Simulation summary

We ran PBEsol + transition-state theory with r2SCAN vibrations on TiSi2 (Fddd) (0.2 at.% excess Ti, with a the shortest axis and c the longest) (remark: the same calculation in r2SCAN missed its lab check on diffusion in compounds; leaves out a mechanism that could be faster; a lower path may exist) and found that its Arrhenius activation energy of the a-axis net-transport diffusion coefficient (not the tracer one) of Ti at 300 °C is 3.41 eV, its log10 D_Ti (cm²/s) at 100 °C, ∥ a, net transport, not tracer is -48.2, its log10 D_Ti (cm²/s) at 300 °C, ∥ a, net transport, not tracer is -32.2 and its log10 D_Ti (cm²/s) at 400 °C, ∥ a, net transport, not tracer is -27.8.